## amorphous InGaZnO4 of low density (4.75 g/cm³), O atom (bonded to 1 In, 1 Ga and 1 Zn; 2.78 Å from the defect) at interstitial H (charge -1; as H on metal; nearest metals In at 1.8 Å, Ga at 2.8 Å, In at 3.1 Å, In at 3.1 Å and Zn at 3.2 Å)
r2SCAN results
remark: such values missed their lab check; a learned potential made the glass; usually not the lowest form at this charge
electric quadrupole coupling constant C_Q of the O-17 nucleus: 5.21 MHz
quadrupolar asymmetry: 0.32